Computed values

- polar orthorhombic (Pca21) Hf0.5Zr0.5O2 with Y on 6.25% of the cation sites and compensating vacancies on 1.56% of the O sites, (001) film at -3% biaxial strain, one quasi-random Hf15Zr15Y2O63 cell: r2SCAN+rVV10 average Bader charge per Y atom 2.23 e, average Bader charge per Hf atom 2.72 e, average Bader charge per Zr atom 2.68 e, average Bader charge per O atom -1.35 e